{"compound": "ordered RbLiPS3", "space_group": "C2/m", "method": "r2SCAN+rVV10", "E(VB) − E(VB−1) [eV]": 0.12}
{"compound": "double perovskite Ca2InO6Sb", "method": "r2SCAN", "E(VB) − E(VB−1) [eV]": 0.00}
{"compound": "strontiohurlbutite (Be2O8P2Sr)", "method": "r2SCAN", "E(VB) − E(VB−1) [eV]": 0.00}
{"compound": "CsPb", "space_group": "I41/acd", "method": "r2SCAN", "E(VB) − E(VB−1) [eV]": 0.16}
{"compound": "K4La3PrSe8", "space_group": "R-3m", "method": "r2SCAN+rVV10", "E(VB) − E(VB−1) [eV]": 0.00}
{"compound": "C26H10N4S4", "space_group": "P-1", "method": "r2SCAN+rVV10", "E(VB) − E(VB−1) [eV]": 0.29}
{"compound": "rubidium yttrium copper sulfide RbY2CuS4", "space_group": "Cmcm", "method": "r2SCAN", "E(VB) − E(VB−1) [eV]": 0.04}
{"compound": "sodium strontium lanthanum selenide NaSr2LaSe4", "space_group": "P2/m", "method": "r2SCAN+rVV10", "E(VB) − E(VB−1) [eV]": 0.00}
{"compound": "K4Na2AsP", "space_group": "P-6m2", "method": "r2SCAN+rVV10", "E(VB) − E(VB−1) [eV]": 0.00}
{"compound": "orthorhombic perovskite NdO3Rh", "method": "r2SCAN", "E(VB) − E(VB−1) [eV]": 0.17}
{"compound": "silver selenide Ag2Se", "space_group": "P4/nmm", "method": "r2SCAN+rVV10", "E(VB) − E(VB−1) [eV]": 0.00}
{"compound": "KLaSTe", "space_group": "R3m", "method": "r2SCAN+rVV10", "E(VB) − E(VB−1) [eV]": 0.00}
{"compound": "cobalt gallium selenide CoGaSe3", "space_group": "Pnma", "method": "r2SCAN", "E(VB) − E(VB−1) [eV]": 0.00}
{"compound": "magnesium titanium oxide Mg3Ti2O7", "space_group": "Cmc21", "method": "r2SCAN", "E(VB) − E(VB−1) [eV]": 0.07}
{"compound": "cubic Na3Sb", "method": "r2SCAN+rVV10", "E(VB) − E(VB−1) [eV]": 0.00}
{"compound": "pekovite (B2O8Si2Sr)", "method": "r2SCAN", "E(VB) − E(VB−1) [eV]": 0.00}
{"compound": "C34H31NO2", "space_group": "P1", "method": "r2SCAN+rVV10", "E(VB) − E(VB−1) [eV]": 0.01}
{"compound": "C22H18Cr2HgO10", "space_group": "P-1", "method": "r2SCAN+rVV10", "E(VB) − E(VB−1) [eV]": 0.07}
{"compound": "NaTmMo2O8", "space_group": "I-4", "method": "r2SCAN", "E(VB) − E(VB−1) [eV]": 0.00}
{"compound": "ordered Cs1.5Na0.5InBr3", "space_group": "C2/m", "method": "r2SCAN+rVV10", "E(VB) − E(VB−1) [eV]": 0.13}
{"compound": "CuFSeSn", "space_group": "P4/nmm", "method": "r2SCAN", "E(VB) − E(VB−1) [eV]": 0.59}
{"compound": "Rb2Se2SiTe", "space_group": "C2/m", "method": "r2SCAN+rVV10", "E(VB) − E(VB−1) [eV]": 0.19}
{"compound": "BiNa2O4Sb", "space_group": "C2", "method": "r2SCAN", "E(VB) − E(VB−1) [eV]": 0.93}
{"compound": "strontium yttrium copper sulfide SrYCuS3", "space_group": "Pnma", "method": "r2SCAN", "E(VB) − E(VB−1) [eV]": 0.00}
{"compound": "Sr2P4O12·6H2O", "space_group": "P-1", "method": "r2SCAN", "E(VB) − E(VB−1) [eV]": 0.01}
{"compound": "ordered Rb0.5K1.5InBr3", "space_group": "C2/m", "method": "r2SCAN+rVV10", "E(VB) − E(VB−1) [eV]": 0.00}
{"compound": "Ba5ZrN4F2", "space_group": "Amm2", "method": "r2SCAN", "E(VB) − E(VB−1) [eV]": 0.00}
{"compound": "KCd(OCN)3", "space_group": "Pnma", "method": "r2SCAN", "E(VB) − E(VB−1) [eV]": 0.00}
{"compound": "C12H26Cl4N2O2Pt", "space_group": "P-1", "method": "r2SCAN+rVV10", "E(VB) − E(VB−1) [eV]": 0.11}
{"compound": "Rb2S2SnTe", "space_group": "C2/m", "method": "r2SCAN+rVV10", "E(VB) − E(VB−1) [eV]": 0.30}
{"compound": "AsHRb2Zn", "space_group": "P21/m", "method": "r2SCAN+rVV10", "E(VB) − E(VB−1) [eV]": 0.00}
{"compound": "Tl4CdV5O15Cl", "space_group": "P4", "method": "r2SCAN", "E(VB) − E(VB−1) [eV]": 0.00}